Relaxed structures from a DFT study of interstitial H near the interface of Al2O3 on Si(001)

They can include metastable forms and reference structures, such as a clean host or a free molecule. Learned potentials proposed many of the starting structures, and made any amorphous part.

A periodic cell (Al54H5O93Si104, charge -1), relaxed in r2SCAN:
256
Lattice="10.8885 0 0 0 10.8885 0 0.0498 0.3116 31.9149" pbc="T T T"
O 1.474 4.231 0.009
O 4.054 7.068 0.086
Si 8.378 2.555 0.542
Si 0.256 5.274 0.52
Si 5.126 5.897 0.524
Si 6.018 10.407 0.49
Si 7.751 8.738 0.621
Si 10.709 0.412 0.673
Si 2.581 3.169 0.675
Si 3.062 8.232 0.693
Si 6.884 1.309 1.836
Si 1.405 6.938 1.793
Si 6.828 6.944 1.823
Si 1.451 1.524 1.936
Si 9.587 4.134 1.863
Si 9.513 9.664 1.866
Si 4.125 4.313 1.967
Si 4.329 9.648 1.989
Si 5.533 2.811 3.141
Si 8.226 5.559 3.148
Si 2.859 0.127 3.217
Si 0.055 8.285 3.16
Si 8.23 0.103 3.334
Si 0.029 2.823 3.308
Si 2.729 5.631 3.296
Si 5.563 8.235 3.357
Si 6.881 4.184 4.532
Si 9.582 6.923 4.548
Si 1.44 9.642 4.538
Si 4.177 1.504 4.583
Si 1.407 4.214 4.626
Si 9.592 1.464 4.669
Si 4.132 6.923 4.66
Si 6.908 9.604 4.687
Si 5.517 5.525 5.939
Si 0.096 0.09 5.954
Si 5.517 0.118 5.964
Si 2.793 2.84 5.951
Si 8.219 2.853 5.966
Si 0.046 5.576 5.956
Si 8.271 8.247 5.999
Si 2.775 8.302 5.966
Si 1.441 1.462 7.32
Si 6.878 1.471 7.332
Si 4.161 4.183 7.31
Si 9.591 4.205 7.326
Si 1.427 6.924 7.322
Si 6.876 6.884 7.325
Si 4.149 9.646 7.323
Si 9.635 9.626 7.329
Si 2.795 0.102 8.687
Si 8.263 0.102 8.677
Si 0.064 2.822 8.677
Si 5.505 2.828 8.675
Si 2.804 5.546 8.664
Si 8.238 5.545 8.698
Si 0.088 8.28 8.694
Si 5.514 8.267 8.675
Si 4.148 1.469 10.03
Si 1.437 4.187 10.027
Si 6.88 4.164 10.034
Si 4.167 6.887 10.047
Si 9.599 6.937 10.035
Si 6.895 9.628 10.033
Si 9.604 1.461 10.074
Si 1.443 9.63 10.061
Si 5.546 0.14 11.364
Si 2.779 2.805 11.393
Si 8.197 2.804 11.426
Si 5.57 5.538 11.403
Si 0.073 5.567 11.364
Si 2.797 8.244 11.398
Si 8.249 8.273 11.422
Si 0.083 10.977 11.437
Si 4.211 4.124 12.702
Si 9.569 4.231 12.696
Si 4.238 9.602 12.658
Si 6.868 1.432 12.844
Si 1.44 1.457 12.806
Si 1.419 6.887 12.77
Si 6.934 6.881 12.802
Si 9.576 9.651 12.81
Si 2.862 5.479 14.004
Si 2.892 10.9 14.043
Si 10.847 2.867 14.053
Si 10.902 8.234 14.14
Si 5.639 8.364 14.06
Si 5.484 2.809 14.202
Si 8.307 5.532 14.212
Si 8.158 10.925 14.241
Si 4.192 6.967 15.221
Si 1.427 4.171 15.335
Si 1.442 9.635 15.361
Si 4.086 1.394 15.546
Si 9.46 1.585 15.506
Si 6.862 4.193 15.564
Si 6.675 9.756 15.648
Si 9.583 6.956 15.675
Si 0.444 0.571 16.396
Si 2.119 2.26 16.529
Si 5.714 5.932 16.645
Si 2.705 8.111 16.594
Si 0.512 5.808 16.712
Si 7.922 8.193 16.951
Si 8.002 2.736 17.091
O 1.604 6.982 17.136
O 6.848 6.957 17.294
O 6.907 1.485 17.619
Si 5.202 1.564 17.575
H 0.158 0.29 17.836
H 4.93 5.391 17.773
O 3.59 8.675 17.803
H 4.921 2.982 17.915
O 2.173 2.326 18.216
O 0.434 5.043 18.166
O 8.524 8.798 18.334
O 8.414 3.358 18.51
O 5.074 0.661 18.961
Al 1.003 3.643 19.229
Al 1.581 0.861 19.271
O 1.524 10.032 19.291
Al 7.003 0.872 19.455
Al 3.712 8.287 19.463
O 8.772 0.608 19.631
O 2.446 4.657 19.638
O 0.317 2.062 19.691
Al 1.137 6.068 19.71
O 5.402 7.614 19.669
O 5.378 4.727 19.86
O 7.926 5.595 19.887
Al 8.653 9.615 19.893
O 2.24 7.478 20.025
Al 6.264 6.155 20.064
O 10.686 7.247 20.066
Al 7.728 3.769 20.169
O 6.901 10.139 20.273
O 6.661 2.322 20.37
Al 0.858 8.793 20.352
Al 4.33 0.276 20.543
O 0.162 4.745 20.516
O 2.766 1.071 20.601
Al 3.874 4.438 20.592
Al 9.828 1.581 20.653
Al 9.164 6.585 20.712
O 4.255 9.446 20.706
O 10.175 9.652 20.803
Al 5.987 8.763 20.956
O 8.115 8.09 21.074
O 9.123 3.126 21.234
O 4.107 3.03 21.646
O 6.156 6.593 21.826
O 5.258 0.748 21.971
O 3.433 5.523 22.026
O 10.602 0.935 22.087
Al 2.675 2.027 22.069
Al 5.862 2.522 22.081
O 6.953 4.058 22.092
O 1.381 9.237 22.129
Al 10.515 4.378 22.152
O 1.446 3.285 22.286
O 9.116 5.672 22.27
Al 10.633 10.034 22.517
O 6.206 9.153 22.729
Al 4.693 6.473 22.768
Al 8.211 8.432 22.859
Al 6.683 10.947 22.935
O 7.391 1.676 22.967
Al 8.344 3.131 23.014
Al 2.185 4.719 22.994
Al 7.251 5.578 23.104
O 0.732 5.659 23.057
O 10.001 8.326 23.196
O 3.992 7.957 23.287
O 8.346 10.201 23.259
O 2.1 1.041 23.392
Al 2.441 8.77 23.409
O 10.082 3.157 23.538
Al 0.324 1.729 23.646
O 5.301 2.743 23.98
O 5.49 5.581 24.029
Al 10.899 7.009 23.957
O 7.667 7.161 23.965
O 7.953 4.357 24.343
Al 4.993 9.195 24.268
O 10.714 10.835 24.281
O 2.976 4.096 24.42
O 5.775 10.829 24.539
O 1.472 7.866 24.594
O 3.233 9.841 24.633
Al 4.742 4.208 24.713
Al 9.1 10.468 24.851
Al 2.191 0.462 25.111
Al 5.102 1.433 25.095
O 1.02 2.025 25.424
O 10.261 6.168 25.372
Al 8.879 5.075 25.607
Al 7.393 7.678 25.643
O 3.473 1.594 25.727
O 5.708 8.3 25.655
O 8.548 9.039 25.731
Al 2.308 3.167 25.88
O 8.558 0.604 26.204
Al 1.978 8.412 26.233
O 1.471 10.2 26.432
O 4.477 4.34 26.492
O 1.853 4.927 26.536
O 7.728 6.113 26.46
O 5.889 2.026 26.576
O 9.877 4.236 26.83
O 3.464 7.441 26.77
Al 0.285 5.733 26.924
Al 3.389 5.703 27.077
Al 7.361 1.373 27.191
O 0.789 7.508 27.209
Al 5.19 8.116 27.425
Al 8.228 9.752 27.387
Al 4.72 2.859 27.677
O 7.24 8.296 27.718
Al 0.42 10.868 27.72
O 2.73 2.907 27.762
Al 9.684 2.977 28.002
O 9.951 9.724 27.963
O 7.973 2.651 28.184
Al 7.615 6.593 28.185
O 7.053 10.892 28.232
O 10.615 1.511 28.343
O 5.646 6.537 28.26
O 4.674 9.429 28.382
Al 10.637 8.132 28.506
O 9.432 6.89 28.556
O 0.525 5.22 28.692
O 4.428 1.349 28.777
Al 1.91 4.191 28.929
O 3.314 5.283 28.864
O 1.803 10.931 28.919
Al 2.7 1.537 28.956
O 5.601 3.77 28.953
Al 5.452 10.752 29.125
O 7.96 5.219 29.299
Al 5.005 5.393 29.417
Al 7.281 3.632 29.535
Al 9.814 5.402 29.627
O 9.916 3.509 29.691
O 1.642 2.672 29.915
O 0.575 8.564 29.902
Al 10.844 2.055 30.187
Al 1.42 9.929 30.366
O 5.709 10.91 30.84
O 0.407 0.406 31.022
O 5.552 5.532 31.026
O 7.543 3.14 31.15
H 8.213 8.678 31.146
O 10.304 6.005 31.172
H 3.451 2.865 31.508
O 2.656 9.597 31.474
O 9.792 1.955 31.869

A periodic cell (Al54H5O93Si104, charge +1), relaxed in r2SCAN:
256
Lattice="10.8885 0 0 0 10.8885 0 0.0498 0.3116 31.9149" pbc="T T T"
O 4.063 7.102 0.089
Si 8.373 2.575 0.55
Si 0.258 5.301 0.503
Si 5.127 5.925 0.523
Si 6.019 10.436 0.487
Si 7.757 8.774 0.614
Si 10.702 0.426 0.684
Si 2.588 3.208 0.652
Si 3.064 8.262 0.685
Si 6.881 1.337 1.841
Si 1.407 6.968 1.78
Si 6.836 6.978 1.811
Si 1.459 1.56 1.915
Si 9.596 4.161 1.853
Si 9.507 9.69 1.879
Si 4.123 4.347 1.964
Si 4.33 9.681 1.981
Si 5.539 2.85 3.132
Si 8.242 5.598 3.131
Si 2.869 0.171 3.201
Si 0.065 8.318 3.151
Si 8.232 0.14 3.337
Si 0.044 2.858 3.295
Si 2.733 5.67 3.287
Si 5.573 8.272 3.344
Si 6.893 4.226 4.512
Si 9.594 6.96 4.534
Si 1.453 9.684 4.518
Si 4.186 1.546 4.571
Si 1.417 4.253 4.615
Si 4.142 6.964 4.645
Si 9.604 1.505 4.656
Si 6.91 9.643 4.682
Si 0.114 0.134 5.935
Si 2.81 2.887 5.936
Si 8.235 2.902 5.945
Si 0.061 5.622 5.94
Si 5.534 5.571 5.917
Si 2.79 8.351 5.946
Si 5.527 0.168 5.954
Si 8.286 8.291 5.981
Si 1.459 1.509 7.298
Si 6.894 1.525 7.311
Si 4.18 4.234 7.29
Si 9.605 4.255 7.305
Si 6.894 6.93 7.301
Si 1.445 6.974 7.301
Si 4.158 9.695 7.309
Si 9.653 9.673 7.305
Si 8.286 0.156 8.644
Si 0.088 2.878 8.646
Si 2.828 5.603 8.639
Si 5.536 8.32 8.644
Si 2.809 0.157 8.673
Si 5.53 2.889 8.655
Si 8.263 5.604 8.675
Si 0.107 8.332 8.671
Si 4.175 1.527 10.004
Si 9.625 1.518 10.032
Si 1.459 4.244 9.994
Si 6.909 4.231 10.013
Si 4.191 6.951 10.017
Si 9.632 6.985 10.017
Si 1.458 9.678 10.044
Si 6.926 9.675 9.995
Si 5.584 0.188 11.316
Si 0.112 5.624 11.345
Si 0.099 0.161 11.404
Si 2.802 2.87 11.356
Si 8.254 2.882 11.388
Si 5.598 5.614 11.37
Si 2.817 8.294 11.377
Si 8.274 8.327 11.393
Si 4.214 4.224 12.649
Si 4.239 9.696 12.614
Si 9.616 4.296 12.688
Si 1.447 1.535 12.762
Si 6.894 1.517 12.765
Si 1.452 6.938 12.761
Si 6.973 6.937 12.784
Si 9.624 9.683 12.774
Si 2.898 5.544 14.014
Si 5.576 8.376 13.995
Si 2.89 10.993 13.988
Si 5.531 2.916 14.098
Si 0.031 2.957 14.054
Si 0.068 8.293 14.135
Si 8.29 0.219 14.158
Si 8.342 5.572 14.2
Si 4.23 6.997 15.281
Si 1.516 9.681 15.349
Si 4.116 1.519 15.44
Si 1.544 4.178 15.372
Si 9.575 1.673 15.53
Si 6.902 4.201 15.528
Si 6.996 9.562 15.472
Si 9.698 6.933 15.643
Si 5.935 0.471 16.394
Si 0.526 0.59 16.411
Si 2.213 2.273 16.642
Si 5.775 5.917 16.645
Si 2.753 8.176 16.643
Si 0.61 5.813 16.733
Si 8.106 8.078 17.005
Si 7.983 2.71 17.064
O 1.661 7.027 17.14
O 6.927 6.954 17.241
O 6.925 1.328 17.437
H 0.183 0.28 17.826
H 5.025 5.368 17.791
O 3.619 8.778 17.868
O 0.43 5.064 18.172
O 2.17 2.341 18.298
O 8.578 8.79 18.354
O 8.255 3.291 18.514
H 4.79 10.509 18.572
O 4.984 0.455 19.035
Al 1.554 0.859 19.348
Al 0.919 3.646 19.298
O 1.475 10.032 19.301
Al 6.865 0.814 19.475
Al 3.693 8.22 19.517
O 8.661 0.593 19.64
O 5.391 7.58 19.616
O 0.246 2.039 19.692
O 2.355 4.657 19.714
Al 1.071 6.064 19.773
O 5.281 4.699 19.853
O 7.853 5.555 19.894
Al 8.602 9.598 19.941
O 2.187 7.465 20.014
Al 6.191 6.105 20.084
O 10.631 7.247 20.102
Al 7.616 3.718 20.208
O 6.844 10.049 20.259
O 6.516 2.274 20.353
Al 0.808 8.797 20.38
O 10.903 4.751 20.503
Al 3.802 4.417 20.641
O 2.708 1.026 20.692
Al 9.753 1.537 20.672
Al 9.117 6.525 20.738
Al 4.24 11.064 20.698
O 4.217 9.336 20.797
O 10.13 9.666 20.819
Al 5.991 8.648 21.019
O 8.079 8.055 21.102
O 9.031 3.075 21.227
O 4.048 3.011 21.684
O 6.07 6.637 21.815
O 5.212 0.703 22.041
O 3.388 5.533 22.048
O 10.548 0.924 22.111
Al 2.594 2.056 22.117
Al 5.791 2.489 22.125
O 6.878 4.04 22.079
O 1.337 9.233 22.145
O 1.4 3.352 22.219
Al 10.488 4.363 22.183
O 9.047 5.62 22.289
Al 10.575 10.022 22.549
Al 4.64 6.472 22.812
O 6.191 9.133 22.774
Al 8.175 8.412 22.899
O 7.343 1.661 22.959
Al 8.301 3.112 23.014
Al 2.138 4.738 23.021
Al 6.656 10.924 22.992
Al 7.209 5.547 23.136
O 0.681 5.677 23.053
O 9.963 8.306 23.208
O 3.947 7.946 23.342
O 8.329 10.192 23.267
O 2.013 1.084 23.434
Al 2.401 8.779 23.436
O 10.047 3.136 23.535
Al 0.237 1.68 23.717
O 5.259 2.716 24.001
O 5.457 5.539 24.021
Al 10.866 7.011 23.997
O 7.619 7.131 23.984
O 7.911 4.323 24.349
Al 4.953 9.192 24.308
O 10.663 10.813 24.309
O 2.924 4.061 24.419
O 1.434 7.876 24.621
O 3.209 9.887 24.604
O 5.763 10.815 24.592
Al 4.69 4.181 24.732
Al 9.049 10.455 24.883
Al 2.155 0.464 25.147
Al 5.061 1.415 25.134
O 10.214 6.148 25.383
O 0.959 2.006 25.479
Al 8.832 5.051 25.623
Al 7.341 7.656 25.674
O 5.657 8.274 25.677
O 8.49 9.025 25.74
O 3.43 1.598 25.756
Al 2.25 3.166 25.916
O 8.521 0.608 26.212
Al 1.921 8.388 26.28
O 1.439 10.181 26.444
O 4.421 4.331 26.505
O 1.807 4.933 26.517
O 7.678 6.083 26.472
O 5.85 2.027 26.599
O 9.835 4.216 26.842
O 3.412 7.432 26.797
Al 0.238 5.711 26.944
Al 3.333 5.692 27.103
Al 7.322 1.364 27.209
O 0.731 7.487 27.231
Al 8.182 9.729 27.41
Al 5.142 8.099 27.452
Al 4.673 2.853 27.699
O 7.2 8.271 27.724
Al 0.378 10.856 27.731
O 2.674 2.913 27.794
Al 9.645 2.963 28.02
O 9.908 9.708 27.97
O 7.934 2.635 28.209
Al 7.571 6.569 28.201
O 7.01 10.874 28.235
O 5.603 6.52 28.272
O 10.574 1.496 28.364
O 4.634 9.416 28.407
Al 10.589 8.118 28.532
O 9.388 6.872 28.567
O 0.491 5.199 28.705
O 4.381 1.339 28.784
O 3.27 5.275 28.89
O 1.761 10.921 28.924
Al 2.655 1.527 28.971
O 5.556 3.76 28.974
Al 1.87 4.181 29.002
Al 5.411 10.747 29.135
O 7.922 5.201 29.313
Al 4.965 5.384 29.435
Al 7.237 3.62 29.552
Al 9.774 5.388 29.638
O 9.884 3.499 29.708
O 0.54 8.554 29.92
O 1.609 2.649 29.959
Al 10.806 2.038 30.197
Al 1.388 9.921 30.373
O 5.698 10.935 30.843
O 0.372 0.392 31.036
O 5.537 5.539 31.035
H 8.233 8.719 31.143
O 7.519 3.146 31.171
O 10.281 6.015 31.17
H 3.474 2.919 31.489
O 2.644 9.619 31.468
O 9.78 1.965 31.888
O 1.539 4.587 31.893

A periodic cell (Al54H5O93Si104, charge -1), relaxed in r2SCAN:
256
Lattice="10.8885 0 0 0 10.8885 0 0.0498 0.3116 31.9149" pbc="T T T"
O 4.068 7.1 0.076
Si 8.373 2.574 0.545
Si 0.259 5.299 0.509
Si 5.131 5.924 0.519
Si 6.022 10.432 0.491
Si 2.589 3.203 0.649
Si 7.76 8.768 0.608
Si 10.707 0.426 0.676
Si 3.069 8.26 0.677
Si 6.889 1.331 1.838
Si 1.415 6.964 1.776
Si 6.842 6.97 1.806
Si 1.463 1.553 1.911
Si 9.599 4.153 1.854
Si 9.518 9.683 1.865
Si 4.129 4.34 1.954
Si 4.335 9.671 1.98
Si 5.544 2.844 3.126
Si 8.244 5.588 3.131
Si 0.071 8.311 3.146
Si 2.872 0.161 3.198
Si 8.245 0.13 3.327
Si 0.048 2.848 3.294
Si 2.741 5.661 3.281
Si 5.579 8.26 3.341
Si 6.898 4.213 4.512
Si 9.601 6.95 4.528
Si 1.459 9.672 4.517
Si 4.193 1.537 4.563
Si 1.425 4.242 4.609
Si 4.15 6.95 4.642
Si 9.613 1.49 4.654
Si 6.925 9.63 4.671
Si 0.121 0.118 5.936
Si 5.541 0.157 5.935
Si 2.817 2.873 5.932
Si 8.241 2.885 5.942
Si 0.068 5.608 5.932
Si 5.539 5.555 5.919
Si 2.798 8.336 5.943
Si 8.294 8.277 5.978
Si 1.47 1.492 7.296
Si 6.9 1.505 7.308
Si 4.186 4.215 7.292
Si 9.615 4.237 7.295
Si 6.903 6.914 7.299
Si 1.452 6.955 7.296
Si 4.18 9.685 7.288
Si 9.661 9.654 7.307
Si 8.289 0.135 8.646
Si 0.092 2.858 8.641
Si 2.831 5.584 8.64
Si 5.544 8.309 8.635
Si 2.836 0.137 8.655
Si 5.536 2.866 8.657
Si 8.272 5.58 8.668
Si 0.117 8.309 8.67
Si 4.182 1.502 10.009
Si 9.634 1.495 10.03
Si 1.463 4.217 9.995
Si 6.921 4.206 10.008
Si 4.201 6.94 10.002
Si 9.637 6.958 10.013
Si 1.492 9.657 10.016
Si 6.932 9.652 10.001
Si 5.592 0.167 11.328
Si 0.11 5.593 11.348
Si 5.602 5.6 11.348
Si 0.138 0.13 11.364
Si 2.806 2.846 11.361
Si 8.25 2.847 11.393
Si 2.832 8.276 11.371
Si 8.288 8.298 11.393
Si 4.238 4.203 12.628
Si 4.245 9.671 12.624
Si 9.612 4.262 12.695
Si 9.673 9.667 12.727
Si 1.448 1.499 12.764
Si 6.904 1.486 12.789
Si 1.462 6.91 12.752
Si 6.97 6.907 12.781
Si 2.906 5.507 13.991
Si 5.612 8.369 14.001
Si 2.906 10.985 14.002
Si 8.333 0.138 14.107
Si 5.49 2.875 14.097
Si 10.903 2.907 14.063
Si 0.069 8.259 14.115
Si 8.32 5.527 14.208
Si 4.234 6.973 15.246
Si 1.513 9.649 15.334
Si 4.225 1.424 15.448
Si 1.559 4.12 15.353
Si 7.01 9.638 15.423
Si 9.539 1.613 15.529
Si 6.871 4.145 15.538
Si 9.672 6.911 15.631
Si 0.536 0.574 16.391
Si 2.282 2.208 16.601
Si 5.776 5.91 16.632
Si 2.72 8.101 16.609
Si 0.576 5.749 16.688
Si 5.707 11.033 16.704
Si 8.057 8.124 16.952
Si 7.891 2.595 17.087
O 1.618 6.961 17.105
O 6.911 6.96 17.239
O 6.883 1.274 17.541
H 0.205 0.27 17.814
H 5.011 5.385 17.781
O 3.546 8.636 17.861
O 0.416 5.024 18.152
O 2.169 2.312 18.277
O 8.545 8.805 18.331
H 4.815 11.063 18.428
O 8.228 3.272 18.502
O 4.947 0.741 19.278
Al 1.555 0.85 19.333
Al 0.947 3.627 19.251
O 1.484 10.018 19.313
Al 6.823 0.884 19.457
Al 3.666 8.248 19.522
O 8.657 0.623 19.661
O 0.254 2.04 19.698
O 2.374 4.649 19.688
Al 1.069 6.057 19.737
O 5.366 7.589 19.675
O 5.305 4.7 19.877
O 7.86 5.563 19.902
Al 8.586 9.648 19.897
Al 6.198 6.121 20.099
O 10.621 7.243 20.079
O 2.173 7.458 20.053
Al 7.649 3.732 20.191
O 6.837 10.099 20.269
Al 0.795 8.788 20.369
O 6.6 2.305 20.455
O 0.055 4.743 20.497
Al 3.811 4.41 20.627
Al 9.752 1.561 20.669
Al 9.105 6.558 20.729
Al 4.201 0.208 20.763
O 2.632 1.002 20.752
O 4.192 9.364 20.817
O 10.114 9.661 20.812
Al 5.966 8.722 20.988
O 8.059 8.07 21.093
O 9.066 3.116 21.256
O 4.035 3.009 21.69
O 6.098 6.595 21.851
O 5.183 0.725 22.12
O 10.525 0.934 22.124
Al 2.572 2.067 22.127
Al 5.799 2.507 22.136
O 6.889 4.054 22.134
O 3.395 5.523 22.053
Al 10.475 4.36 22.158
O 1.321 9.238 22.153
O 1.378 3.353 22.256
O 9.06 5.654 22.291
Al 10.565 10.031 22.533
Al 4.645 6.473 22.806
O 6.172 9.142 22.773
Al 8.158 8.422 22.875
O 7.347 1.672 23.033
Al 8.294 3.13 23.037
Al 2.13 4.748 23.017
Al 6.646 10.94 23.003
Al 7.205 5.567 23.134
O 0.678 5.685 23.056
O 9.948 8.325 23.212
O 8.308 10.192 23.283
O 3.941 7.942 23.351
Al 2.395 8.777 23.426
O 1.998 1.104 23.461
O 10.038 3.153 23.568
Al 0.22 1.693 23.719
O 5.246 2.741 24.019
Al 10.853 7.019 23.976
O 7.623 7.152 23.989
O 5.441 5.575 24.062
Al 4.951 9.195 24.302
O 10.652 10.824 24.32
O 2.909 4.081 24.436
O 7.91 4.354 24.374
O 1.425 7.879 24.619
O 3.197 9.882 24.612
O 5.762 10.812 24.623
Al 4.679 4.205 24.737
Al 9.041 10.455 24.882
Al 2.146 0.468 25.15
Al 5.057 1.423 25.127
O 10.221 6.171 25.39
O 0.946 2.007 25.517
Al 8.837 5.081 25.628
Al 7.342 7.672 25.662
O 5.66 8.288 25.688
O 3.426 1.6 25.763
O 8.495 9.03 25.764
Al 2.245 3.167 25.913
O 8.521 0.6 26.232
Al 1.921 8.4 26.264
O 1.435 10.186 26.448
O 4.424 4.345 26.515
O 1.808 4.937 26.548
O 7.69 6.118 26.488
O 5.845 2.032 26.602
O 3.412 7.446 26.8
O 9.837 4.245 26.853
Al 0.242 5.732 26.943
Al 3.34 5.707 27.102
Al 7.318 1.377 27.207
O 0.735 7.505 27.235
Al 8.183 9.751 27.418
Al 5.147 8.119 27.456
Al 4.673 2.863 27.695
Al 0.375 10.879 27.719
O 2.683 2.922 27.794
O 7.193 8.303 27.764
Al 9.645 2.981 28.017
O 9.912 9.729 27.985
O 7.934 2.655 28.2
Al 7.574 6.601 28.211
O 5.602 6.536 28.275
O 7.009 10.898 28.251
O 10.568 1.513 28.367
O 4.628 9.432 28.414
Al 10.595 8.138 28.534
O 9.388 6.899 28.587
O 0.488 5.224 28.713
O 4.382 1.354 28.795
O 3.272 5.29 28.892
O 1.761 10.938 28.917
Al 2.656 1.543 28.971
O 5.559 3.769 28.972
Al 1.869 4.197 28.975
Al 5.411 10.761 29.139
O 7.922 5.22 29.315
Al 4.967 5.393 29.431
Al 7.241 3.636 29.547
Al 9.775 5.406 29.641
O 9.881 3.515 29.706
O 1.604 2.669 29.947
O 0.55 8.562 29.925
Al 10.805 2.053 30.193
Al 1.397 9.933 30.365
O 5.696 10.938 30.848
O 0.383 0.404 31.027
O 5.544 5.54 31.029
H 8.226 8.716 31.134
O 7.522 3.15 31.163
O 10.28 6.02 31.179
H 3.467 2.914 31.479
O 2.653 9.621 31.459
O 9.781 1.965 31.877
O 1.536 4.583 31.898
